Relaxed structures from a DFT study of interstitial Cu at the 90° Shockley partial in Ge (Fd-3m)

They can include metastable forms and reference structures, such as a clean host or a free molecule. Learned potentials proposed many of the starting structures, and made any amorphous part.

The defect in the dipole's cell (CuGe576, charge +1), relaxed in r2SCAN:
577
Lattice="19.6666 -19.7399 -0.006 21.9507 19.7399 -0.0039 0 0 16.0607" pbc="T T T"
Ge 17.192 -13.553 0.048
Ge 24.107 -13.558 0.039
Ge 19.504 -12.733 0.037
Ge 26.374 -12.69 0.027
Ge 12.462 -10.26 0.034
Ge 14.804 -9.437 -0.002
Ge 10.131 -6.036 0.05
Ge 32.095 6.151 0.046
Ge 34.448 6.978 0.048
Ge 27.411 9.463 -0.004
Ge 29.75 10.297 0.031
Ge 15.839 12.7 0.032
Ge 22.713 12.746 0.038
Ge 18.109 13.56 0.042
Ge 25.024 13.569 0.048
Ge 21.941 -16.854 0.1
Ge 17.302 -16.014 0.09
Ge 7.799 -6.938 0.055
Ge 10.12 -3.514 0.072
Ge 33.174 -3.074 0.095
Ge 5.276 -2.867 0.115
Ge 36.944 2.883 0.102
Ge 9.04 3.03 0.115
Ge 4.543 3.73 0.1
Ge 18.013 16.01 0.1
Ge 24.921 16.03 0.094
Ge 20.278 16.865 0.104
Ge 39.638 -0.412 0.197
Ge 2.588 0.425 0.203
Cu 33 1.499 0.186
Ge 4.942 -0.407 0.269
Ge 37.284 0.426 0.269
Ge 9.487 0.652 0.549
Ge 32.663 -0.765 0.719
Ge 30.282 -0.684 1.541
Ge 11.862 0.668 1.491
Ge 16.445 -0.412 1.762
Ge 23.394 -0.405 1.824
Ge 18.805 0.415 1.824
Ge 25.755 0.423 1.764
Ge 29.776 -10.226 1.935
Ge 32.087 -7.092 1.932
Ge 25.22 -6.995 1.939
Ge 20.665 -6.16 1.941
Ge 27.52 -6.199 1.916
Ge 27.562 -3.763 1.877
Ge 20.772 -3.698 1.898
Ge 13.729 -3.625 1.898
Ge 29.873 -3.07 1.871
Ge 16.132 -2.861 1.891
Ge 23.105 -2.857 1.887
Ge 19.096 2.867 1.887
Ge 26.063 2.873 1.886
Ge 12.307 3.049 1.862
Ge 28.463 3.647 1.892
Ge 21.428 3.71 1.897
Ge 14.62 3.755 1.875
Ge 14.679 6.194 1.917
Ge 21.54 6.172 1.94
Ge 16.978 6.998 1.939
Ge 10.122 7.1 1.935
Ge 12.433 10.233 1.94
Ge 22.959 -12.732 2.04
Ge 15.977 -10.263 2.011
Ge 22.916 -10.277 1.993
Ge 11.291 -9.413 2.045
Ge 18.306 -9.449 1.995
Ge 25.207 -9.438 1.98
Ge 18.336 -6.984 1.951
Ge 11.305 -6.904 2.045
Ge 34.36 -6.253 2.042
Ge 13.664 -6.11 1.959
Ge 28.537 6.131 1.954
Ge 7.851 6.256 2.046
Ge 23.87 7 1.95
Ge 17 9.444 1.982
Ge 30.919 9.447 2.042
Ge 23.906 9.465 1.995
Ge 19.292 10.283 1.995
Ge 26.235 10.284 2.009
Ge 19.256 12.738 2.045
Ge 26.213 12.757 2.05
Ge 18.487 -16.847 2.109
Ge 20.777 -16.016 2.099
Ge 13.685 -13.571 2.074
Ge 20.667 -13.56 2.051
Ge 16.01 -12.735 2.052
Ge 6.587 -6.142 2.069
Ge 34.307 -3.819 2.112
Ge 6.508 -3.667 2.109
Ge 36.532 -2.897 2.112
Ge 8.826 -2.766 2.119
Ge 5.69 2.897 2.119
Ge 35.745 3.696 2.107
Ge 7.911 3.825 2.111
Ge 30.893 6.937 2.057
Ge 21.548 13.571 2.053
Ge 21.441 16.027 2.104
Ge 23.732 16.859 2.111
Ge 1.477 -0.417 2.204
Ge 40.747 0.43 2.199
Ge 33.431 2.804 2.188
Ge 36.186 -0.448 2.298
Ge 6.051 0.446 2.3
Ge 8.431 -0.323 2.486
Ge 33.814 0.309 2.581
Ge 12.928 -0.309 3.573
Ge 29.25 0.313 3.607
Ge 15.326 0.427 3.744
Ge 19.924 -0.418 3.838
Ge 26.858 -0.423 3.753
Ge 22.276 0.429 3.838
Ge 28.629 -9.448 3.945
Ge 28.627 -7.03 3.928
Ge 30.944 -6.332 3.929
Ge 24.113 -6.149 3.942
Ge 30.941 -3.931 3.9
Ge 17.281 -3.696 3.904
Ge 24.21 -3.691 3.9
Ge 19.64 -2.872 3.902
Ge 26.527 -2.869 3.878
Ge 12.559 -2.759 3.897
Ge 29.623 2.764 3.89
Ge 15.668 2.872 3.874
Ge 22.56 2.883 3.9
Ge 17.986 3.698 3.898
Ge 24.919 3.71 3.902
Ge 11.258 3.932 3.895
Ge 18.091 6.157 3.942
Ge 11.262 6.333 3.931
Ge 13.577 7.034 3.929
Ge 13.579 9.453 3.95
Ge 26.373 -12.69 4.043
Ge 19.466 -10.272 4.009
Ge 26.339 -10.257 3.992
Ge 14.797 -9.444 4.014
Ge 21.776 -9.446 3.996
Ge 14.825 -6.96 3.971
Ge 21.803 -6.986 3.954
Ge 17.179 -6.162 3.954
Ge 25.026 6.176 3.952
Ge 20.401 6.995 3.953
Ge 27.378 6.979 3.969
Ge 20.434 9.455 3.997
Ge 27.412 9.463 4.011
Ge 15.869 10.263 3.996
Ge 22.744 10.285 4.008
Ge 29.75 10.299 4.05
Ge 21.94 -16.855 4.116
Ge 17.306 -16.014 4.111
Ge 17.193 -13.554 4.066
Ge 24.107 -13.558 4.054
Ge 19.504 -12.733 4.053
Ge 12.457 -10.275 4.051
Ge 7.799 -6.938 4.071
Ge 10.131 -6.036 4.066
Ge 10.12 -3.514 4.087
Ge 33.159 -3.022 4.125
Ge 5.276 -2.867 4.13
Ge 36.954 2.88 4.133
Ge 9.04 3.029 4.13
Ge 32.054 3.53 4.102
Ge 4.542 3.729 4.116
Ge 32.079 6.057 4.063
Ge 34.413 6.96 4.068
Ge 15.839 12.696 4.05
Ge 22.712 12.747 4.054
Ge 18.106 13.564 4.058
Ge 25.024 13.569 4.063
Ge 18.009 16.016 4.119
Ge 24.921 16.03 4.11
Ge 20.277 16.864 4.12
Ge 39.636 -0.414 4.213
Ge 2.588 0.425 4.219
Ge 4.942 -0.407 4.284
Ge 37.284 0.419 4.282
Ge 32.702 -0.655 4.63
Ge 9.487 0.652 4.564
Ge 30.325 -0.663 5.533
Ge 11.862 0.668 5.506
Ge 16.445 -0.413 5.777
Ge 23.39 -0.406 5.841
Ge 18.805 0.415 5.839
Ge 25.748 0.424 5.784
Ge 32.088 -7.094 5.947
Ge 27.526 -6.189 5.931
Ge 27.579 -3.751 5.893
Ge 20.771 -3.7 5.914
Ge 13.729 -3.626 5.913
Ge 29.891 -3.048 5.882
Ge 16.132 -2.861 5.906
Ge 23.102 -2.858 5.904
Ge 19.096 2.867 5.901
Ge 26.066 2.873 5.902
Ge 12.307 3.049 5.877
Ge 28.468 3.642 5.91
Ge 21.428 3.71 5.911
Ge 14.619 3.755 5.89
Ge 14.678 6.194 5.932
Ge 15.974 -10.267 6.026
Ge 22.918 -10.275 6.008
Ge 29.776 -10.227 5.95
Ge 18.303 -9.451 6.011
Ge 25.209 -9.435 5.995
Ge 18.334 -6.986 5.967
Ge 25.226 -6.99 5.954
Ge 20.664 -6.161 5.956
Ge 13.664 -6.111 5.973
Ge 28.542 6.127 5.97
Ge 21.541 6.172 5.955
Ge 16.979 6.998 5.955
Ge 23.87 7 5.965
Ge 10.122 7.099 5.95
Ge 17.001 9.442 5.998
Ge 23.906 9.465 6.01
Ge 12.433 10.232 5.956
Ge 19.291 10.284 6.01
Ge 26.235 10.284 6.024
Ge 18.491 -16.847 6.127
Ge 20.78 -16.015 6.116
Ge 13.676 -13.581 6.083
Ge 20.668 -13.559 6.067
Ge 16.001 -12.74 6.066
Ge 22.96 -12.73 6.055
Ge 11.289 -9.417 6.059
Ge 11.304 -6.907 6.06
Ge 34.358 -6.249 6.055
Ge 6.586 -6.141 6.084
Ge 34.298 -3.817 6.118
Ge 6.508 -3.667 6.124
Ge 36.521 -2.887 6.126
Ge 8.826 -2.765 6.134
Ge 33.388 2.776 6.128
Ge 5.69 2.897 6.134
Ge 35.706 3.684 6.115
Ge 7.912 3.825 6.125
Ge 7.851 6.256 6.062
Ge 30.901 6.926 6.056
Ge 30.92 9.437 6.055
Ge 19.255 12.739 6.059
Ge 26.213 12.757 6.064
Ge 21.547 13.571 6.068
Ge 21.441 16.027 6.119
Ge 23.731 16.858 6.126
Ge 1.477 -0.418 6.22
Ge 40.747 0.43 6.213
Ge 36.166 -0.435 6.311
Ge 6.052 0.446 6.315
Ge 8.432 -0.323 6.5
Ge 33.788 0.339 6.529
Ge 12.928 -0.31 7.588
Ge 29.267 0.323 7.606
Ge 26.87 -0.418 7.764
Ge 15.326 0.426 7.76
Ge 28.63 -7.028 7.943
Ge 30.945 -6.328 7.942
Ge 30.948 -3.927 7.911
Ge 17.28 -3.696 7.92
Ge 24.214 -3.689 7.914
Ge 19.639 -2.872 7.917
Ge 26.531 -2.864 7.891
Ge 12.559 -2.759 7.912
Ge 19.922 -0.418 7.854
Ge 22.273 0.429 7.854
Ge 29.644 2.773 7.905
Ge 15.668 2.872 7.889
Ge 22.559 2.883 7.915
Ge 17.985 3.698 7.912
Ge 24.917 3.71 7.915
Ge 11.258 3.932 7.91
Ge 11.262 6.333 7.946
Ge 13.578 7.034 7.945
Ge 19.465 -10.272 8.023
Ge 26.34 -10.256 8.007
Ge 14.796 -9.444 8.028
Ge 21.776 -9.445 8.01
Ge 28.63 -9.446 7.96
Ge 14.825 -6.96 7.986
Ge 21.804 -6.985 7.968
Ge 17.179 -6.162 7.969
Ge 24.114 -6.147 7.956
Ge 18.091 6.156 7.957
Ge 25.026 6.176 7.966
Ge 20.401 6.995 7.967
Ge 27.379 6.978 7.981
Ge 13.58 9.452 7.965
Ge 20.434 9.455 8.011
Ge 27.412 9.462 8.026
Ge 15.869 10.264 8.01
Ge 22.744 10.285 8.023
Ge 21.944 -16.854 8.131
Ge 17.295 -16.016 8.122
Ge 17.19 -13.555 8.078
Ge 24.108 -13.557 8.069
Ge 19.502 -12.733 8.067
Ge 26.374 -12.689 8.058
Ge 12.457 -10.276 8.064
Ge 7.799 -6.94 8.085
Ge 10.131 -6.037 8.08
Ge 10.12 -3.514 8.102
Ge 33.165 -3.019 8.136
Ge 5.277 -2.867 8.145
Ge 36.939 2.879 8.136
Ge 9.04 3.029 8.145
Ge 32.083 3.533 8.085
Ge 4.545 3.73 8.131
Ge 32.078 6.056 8.073
Ge 34.41 6.959 8.078
Ge 29.751 10.296 8.06
Ge 15.838 12.698 8.062
Ge 22.713 12.746 8.068
Ge 18.105 13.567 8.072
Ge 25.024 13.569 8.078
Ge 18.005 16.02 8.127
Ge 24.922 16.03 8.124
Ge 20.275 16.865 8.133
Ge 39.633 -0.413 8.226
Ge 2.592 0.425 8.232
Ge 4.944 -0.407 8.299
Ge 37.279 0.42 8.291
Ge 32.718 -0.644 8.588
Ge 9.487 0.652 8.579
Ge 30.341 -0.659 9.53
Ge 11.862 0.668 9.521
Ge 16.445 -0.413 9.793
Ge 25.752 0.425 9.793
Ge 27.528 -6.186 9.945
Ge 20.772 -3.699 9.929
Ge 27.583 -3.747 9.905
Ge 13.729 -3.626 9.928
Ge 29.897 -3.042 9.892
Ge 16.131 -2.861 9.921
Ge 23.104 -2.857 9.917
Ge 23.393 -0.405 9.855
Ge 18.804 0.415 9.855
Ge 19.094 2.867 9.916
Ge 26.065 2.874 9.915
Ge 12.307 3.049 9.892
Ge 28.466 3.645 9.913
Ge 21.425 3.711 9.925
Ge 14.619 3.755 9.906
Ge 14.679 6.194 9.948
Ge 15.974 -10.267 10.04
Ge 22.919 -10.274 10.023
Ge 29.776 -10.226 9.965
Ge 18.304 -9.451 10.025
Ge 25.21 -9.433 10.01
Ge 32.088 -7.093 9.96
Ge 18.335 -6.986 9.981
Ge 25.228 -6.989 9.969
Ge 20.665 -6.16 9.971
Ge 13.663 -6.11 9.988
Ge 28.542 6.129 9.983
Ge 21.54 6.172 9.97
Ge 16.979 6.998 9.97
Ge 23.87 7 9.979
Ge 10.122 7.1 9.966
Ge 17 9.443 10.012
Ge 23.906 9.465 10.025
Ge 12.433 10.233 9.97
Ge 19.292 10.283 10.024
Ge 26.235 10.284 10.037
Ge 18.49 -16.845 10.135
Ge 20.779 -16.014 10.128
Ge 13.676 -13.58 10.093
Ge 20.668 -13.558 10.08
Ge 16.001 -12.739 10.079
Ge 22.961 -12.729 10.07
Ge 11.289 -9.416 10.071
Ge 11.304 -6.906 10.075
Ge 34.359 -6.248 10.069
Ge 6.587 -6.141 10.098
Ge 34.301 -3.816 10.126
Ge 6.508 -3.667 10.139
Ge 36.524 -2.888 10.14
Ge 8.826 -2.766 10.149
Ge 33.388 2.777 10.122
Ge 5.69 2.897 10.15
Ge 35.706 3.685 10.127
Ge 7.912 3.826 10.141
Ge 7.851 6.256 10.077
Ge 30.9 6.93 10.063
Ge 30.919 9.44 10.068
Ge 19.256 12.738 10.07
Ge 26.213 12.757 10.079
Ge 21.548 13.57 10.082
Ge 21.443 16.027 10.129
Ge 23.733 16.858 10.139
Ge 1.481 -0.417 10.232
Ge 40.754 0.432 10.22
Ge 36.169 -0.436 10.322
Ge 6.051 0.446 10.331
Ge 8.431 -0.323 10.516
Ge 33.789 0.339 10.506
Ge 12.927 -0.31 11.604
Ge 29.267 0.318 11.608
Ge 26.869 -0.419 11.775
Ge 15.325 0.426 11.775
Ge 30.947 -3.927 11.922
Ge 17.28 -3.696 11.935
Ge 24.215 -3.688 11.928
Ge 19.64 -2.872 11.932
Ge 26.533 -2.864 11.904
Ge 12.559 -2.759 11.927
Ge 19.924 -0.418 11.869
Ge 22.276 0.429 11.869
Ge 29.624 2.769 11.913
Ge 15.668 2.872 11.905
Ge 22.555 2.883 11.928
Ge 17.986 3.698 11.928
Ge 24.912 3.711 11.925
Ge 11.259 3.932 11.925
Ge 19.467 -10.27 12.037
Ge 26.34 -10.256 12.022
Ge 14.798 -9.443 12.042
Ge 21.777 -9.444 12.025
Ge 28.629 -9.446 11.974
Ge 14.826 -6.959 12
Ge 21.805 -6.984 11.983
Ge 28.629 -7.027 11.957
Ge 30.945 -6.328 11.956
Ge 17.179 -6.162 11.984
Ge 24.115 -6.147 11.971
Ge 18.091 6.157 11.972
Ge 25.025 6.177 11.981
Ge 11.263 6.333 11.961
Ge 13.578 7.035 11.96
Ge 20.401 6.995 11.982
Ge 27.378 6.98 11.994
Ge 13.58 9.453 11.98
Ge 20.434 9.455 12.026
Ge 27.412 9.463 12.04
Ge 15.869 10.264 12.026
Ge 22.744 10.285 12.038
Ge 21.941 -16.854 12.145
Ge 17.304 -16.012 12.133
Ge 17.194 -13.552 12.09
Ge 24.107 -13.557 12.084
Ge 19.505 -12.731 12.081
Ge 26.374 -12.689 12.073
Ge 12.457 -10.273 12.077
Ge 7.799 -6.938 12.1
Ge 10.131 -6.036 12.094
Ge 10.12 -3.514 12.117
Ge 33.165 -3.018 12.14
Ge 36.95 2.886 12.143
Ge 32.056 3.54 12.056
Ge 4.543 3.73 12.146
Ge 32.079 6.063 12.081
Ge 34.413 6.963 12.088
Ge 29.75 10.299 12.072
Ge 15.84 12.698 12.075
Ge 22.713 12.746 12.083
Ge 18.108 13.562 12.085
Ge 25.024 13.569 12.093
Ge 18.014 16.014 12.134
Ge 24.921 16.03 12.139
Ge 20.281 16.864 12.146
Ge 5.276 -2.867 12.161
Ge 39.648 -0.413 12.233
Ge 2.588 0.425 12.248
Ge 9.04 3.029 12.161
Ge 4.942 -0.407 12.315
Ge 37.301 0.427 12.286
Ge 32.68 -0.641 12.556
Ge 9.487 0.652 12.594
Ge 30.329 -0.655 13.547
Ge 11.862 0.668 13.536
Ge 16.445 -0.412 13.807
Ge 25.755 0.422 13.809
Ge 20.772 -3.698 13.943
Ge 27.582 -3.746 13.92
Ge 13.729 -3.625 13.943
Ge 29.897 -3.041 13.904
Ge 16.132 -2.861 13.936
Ge 23.104 -2.857 13.931
Ge 23.395 -0.405 13.87
Ge 18.805 0.416 13.87
Ge 19.096 2.867 13.932
Ge 26.052 2.872 13.926
Ge 12.307 3.049 13.908
Ge 28.445 3.646 13.918
Ge 21.427 3.711 13.942
Ge 14.62 3.755 13.921
Ge 22.919 -10.274 14.038
Ge 29.776 -10.225 13.979
Ge 18.308 -9.447 14.04
Ge 25.21 -9.433 14.025
Ge 32.088 -7.09 13.975
Ge 18.336 -6.983 13.996
Ge 25.227 -6.988 13.984
Ge 20.666 -6.159 13.986
Ge 27.528 -6.186 13.96
Ge 13.664 -6.11 14.003
Ge 28.536 6.13 13.999
Ge 14.679 6.194 13.963
Ge 21.54 6.172 13.985
Ge 16.979 6.998 13.985
Ge 23.87 7 13.995
Ge 10.122 7.1 13.98
Ge 17 9.443 14.028
Ge 23.906 9.465 14.04
Ge 12.434 10.234 13.986
Ge 19.292 10.283 14.039
Ge 20.778 -16.015 14.144
Ge 13.69 -13.562 14.101
Ge 20.668 -13.559 14.096
Ge 16.014 -12.73 14.093
Ge 22.96 -12.729 14.085
Ge 15.979 -10.259 14.054
Ge 11.291 -9.414 14.086
Ge 11.305 -6.904 14.09
Ge 34.36 -6.248 14.083
Ge 6.586 -6.142 14.114
Ge 34.312 -3.812 14.123
Ge 33.412 2.836 14.067
Ge 35.735 3.708 14.138
Ge 7.851 6.257 14.092
Ge 30.895 6.937 14.067
Ge 30.918 9.447 14.082
Ge 26.235 10.284 14.053
Ge 19.256 12.738 14.087
Ge 26.212 12.757 14.095
Ge 21.548 13.571 14.098
Ge 21.442 16.027 14.147
Ge 18.488 -16.845 14.151
Ge 6.507 -3.667 14.154
Ge 36.543 -2.902 14.152
Ge 8.826 -2.766 14.165
Ge 40.747 0.431 14.24
Ge 5.69 2.897 14.164
Ge 7.912 3.826 14.156
Ge 23.732 16.859 14.156
Ge 1.477 -0.417 14.25
Ge 36.239 -0.449 14.326
Ge 6.051 0.446 14.346
Ge 33.878 0.311 14.399
Ge 8.431 -0.323 14.531
Ge 12.928 -0.31 15.619
Ge 29.282 0.318 15.637
Ge 26.876 -0.418 15.793
Ge 15.326 0.426 15.79
Ge 30.932 -3.928 15.941
Ge 17.281 -3.694 15.95
Ge 24.213 -3.688 15.942
Ge 19.641 -2.871 15.947
Ge 26.532 -2.864 15.919
Ge 12.559 -2.759 15.943
Ge 19.924 -0.417 15.884
Ge 22.276 0.429 15.884
Ge 29.601 2.782 15.918
Ge 15.668 2.872 15.92
Ge 22.558 2.883 15.946
Ge 17.986 3.698 15.943
Ge 24.916 3.71 15.946
Ge 11.258 3.932 15.94
Ge 26.339 -10.256 16.037
Ge 21.777 -9.445 16.041
Ge 28.629 -9.447 15.989
Ge 14.828 -6.955 16.016
Ge 21.804 -6.985 15.998
Ge 28.627 -7.029 15.972
Ge 30.944 -6.331 15.973
Ge 17.181 -6.16 15.999
Ge 24.114 -6.147 15.986
Ge 32.005 3.651 16.038
Ge 18.091 6.157 15.987
Ge 25.024 6.176 15.997
Ge 11.262 6.334 15.976
Ge 13.577 7.035 15.975
Ge 20.401 6.995 15.998
Ge 27.376 6.979 16.012
Ge 13.579 9.453 15.995
Ge 20.434 9.455 16.042
Ge 15.868 10.265 16.04
Ge 19.466 -10.271 16.053
Ge 22.744 10.285 16.053
